According to r2SCAN, the (10-10) surface of LiSrAsO4 [P31c] has a surface energy γ of 0.96 J m-2.

At the r2SCAN+U level, the (01-12) surface of Fe3RhO6 [R3] shows a surface energy γ of 1.39 J m-2.

According to r2SCAN, the (100) surface of CdAs2 [C2221] has a surface energy γ of 0.39 J m-2.

At the r2SCAN level, the (10-1) surface of Cs2Ag [P21/m] shows a surface energy γ of 0.08 J m-2.

At the r2SCAN+rVV10 level, the (100) PdTl2As4Se8 surface [C2/c] shows a surface energy γ of 0.20 J m-2.

At the r2SCAN level, the (101) GaIn4Ru20Sc15 surface [I4/m] shows a surface energy γ of 1.87 J m-2.

At the r2SCAN level, the (011) PdFe2 surface [Immm] shows a surface energy γ of 1.83 J m-2.

At the r2SCAN+rVV10 level, the (211) Be4TeSe3 surface [P-43m] shows a surface energy γ of 0.93 J m-2.

According to r2SCAN, the (332) La4Ge3 surface [I-43d] has a surface energy γ of 1.03 J m-2.

According to r2SCAN+rVV10, the (110) Sb3AsO6 surface [P21] has a surface energy γ of 0.52 J m-2.

At the r2SCAN+rVV10 level, the (001) SnBa3S surface [Pnma] shows a surface energy γ of 0.55 J m-2.

At the r2SCAN+rVV10 level, the (012) Sb3O6B surface [P21] shows a surface energy γ of 0.24 J m-2.